compound, symmetry, functional, remark, mean atomic volume [Å³/atom]
NiRh4, "I4/m, tetragonal", DFT-PBEsol, -, 13
Ti5B3Si2, C2/m, PET-MAD-S 1.6 (machine-learned potential), -, 13
CrMn3MoV, "I4/mmm, tetragonal", DFT-PBEsol, -, 12
Fe5GaIr6, "C2/m, monoclinic", DFT-PBEsol, not the ground state, 13